DFT results

NaSCN (Pnma), (111) surface
functional: r²SCAN+rVV10
surface energy σ: 0.25 J/m2

ZrSc₃O(100) slab (P4/mmm, no. 123)
functional: r²SCAN+rVV10
surface energy σ: 1.35 J/m2

AlSiCN (P3m1, no. 156), spin-paired calculation
functional: DFT (r2SCAN)
formation energy from the elements: -0.93 eV/atom

SnMn₃ (Pm-3m, no. 221)
functional: DFT (r2SCAN)
G-modulus: 52 GPa
Young modulus: 128 GPa

Zn₂SrAs₂ (P-3m1, no. 164)
functional: DFT (r2SCAN)
cell volume per atom: 22.4 Å³ per atom

Sn₃S₄ (C2/m, no. 12)
functional: evGW0
calculated bandgap: 0.86 eV

Rh₄Ti₃Li(11-20) slab (R-3m, no. 166)
functional: DFT (r2SCAN)
work function φ: 4.41 eV

NiMnAs(210) slab (Pnma, no. 62)
functional: DFT (r2SCAN)
adsorption energy of intact H₂O (r²SCAN): -0.61 eV